Calculated properties

| formula | symmetry | system | method | E_strain [meV/atom] | ⟨σ∥⟩ (tension positive) [GPa] |
|---|---|---|---|---|---|
| Cd3ZnSTe3 | No. 160 | (11-20) plane strained biaxially by +3%, remaining dimensions unchanged | Stillinger-Weber (force field) | 18.75 | 3.191 |